According to DFT-r2SCAN, Zr2MoB2 (space group P4/mbm) has a N(E_F) of 0.52 per eV per atom. According to r2SCAN+rVV10, Ba2Bi5Ga (space group #107) has a N(E_F) of 0.48 per eV per atom. At the DFT-r2SCAN level, AgGaLa3 (space group #63) shows a N(E_F) of 0.88 per eV per atom. At the DFT-r2SCAN level, Al3CuHf3Ni2 (space group #189) shows a N(E_F) of 0.37 per eV per atom. According to DFT-r2SCAN, ScNbZn4 (space group F-43m) has a N(E_F) of 0.32 per eV per atom. At the DFT-r2SCAN level, In3Sn3Sr2 (space group #47) shows a N(E_F) of 0.45 per eV per atom. According to DFT-r2SCAN, AuS2Ta (space group #194) has a N(E_F) of 0.090 per eV per atom. At the DFT-r2SCAN level, Ca2MgNZn (space group #123) shows a N(E_F) of 0.39 per eV per atom. According to DFT-r2SCAN, SrPd4Sn4 (space group I4/m) has a N(E_F) of 0.18 per eV per atom. According to DFT-r2SCAN, TaV4Al3 (space group Pmmm) has a N(E_F) of 0.52 per eV per atom. At the DFT-r2SCAN level, Al13Ba7 (space group #164) shows a N(E_F) of 0.37 per eV per atom. According to DFT-r2SCAN, Ti5CrIr4 (space group P4/mmm) has a N(E_F) of 0.87 per eV per atom. According to DFT-r2SCAN, Sr2Ir4GaSi3 (space group P-4m2) has a N(E_F) of 0.38 per eV per atom. According to DFT-r2SCAN, Au2Zn2Zr (space group #63) has a N(E_F) of 0.30 per eV per atom. At the DFT-r2SCAN level, Nb5Pt3 (space group #65) shows a N(E_F) of 0.70 per eV per atom. According to DFT-r2SCAN, Co3CuNi2S8 (space group #160) has a N(E_F) of 0.49 per eV per atom. At the DFT-r2SCAN level, AuPdSn6 (space group #12) shows a N(E_F) of 0.51 per eV per atom. At the DFT-r2SCAN level, O12P3Zr2 (space group #60) shows a N(E_F) of 0.44 per eV per atom. According to r2SCAN+rVV10, Nb3S4Se2 (space group #156) has a N(E_F) of 0.39 per eV per atom. According to DFT-r2SCAN, Co2N (space group #58) has a N(E_F) of 0.30 per eV per atom. According to DFT-r2SCAN, Al8Hf3Sc (space group #156) has a N(E_F) of 0.41 per eV per atom. At the DFT-r2SCAN level, CDy5Ge3 (space group #193) shows a N(E_F) of 0.73 per eV per atom. At the DFT-r2SCAN level, Ti3CuZn12 (space group P4/mmm) shows a N(E_F) of 0.43 per eV per atom. According to DFT-r2SCAN, AgPtSr5 (space group #11) has a N(E_F) of 0.71 per eV per atom.